Formula	Symmetry	Case	Functional	Result
La-Pt-Au compound LaPtAu2	I4/mmm	-	r²SCAN	heat of formation -0.71 eV atom⁻¹
ZrTiZn10	C2/m	-	r²SCAN+SOC	density of states within about 0.4 eV of the Fermi energy 0.396 states/eV per atom
barium iridium rhodium boride BaIrRhB2	I-4m2	-	LDA	computed energy band gap 0.00 eV
ordered In0.25Al0.75P0.75Sb0.25	Pmm2	on the lattice of GaAl3P3Sb	evGW0@r²SCAN	computed minimum direct band gap 1.722 eV